r2SCAN + spin-orbit coupling gives Ca2La2MgTi3O12 (P1, triclinic) a valence-band spin splitting Δv of 0.00 meV and a SOC-induced conduction-band spin splitting of 0.00 meV.
r2SCAN meta-GGA gives Mg2Zr2Zn (I4/mmm, tetragonal) a net magnetization of 0.00 μB per atom.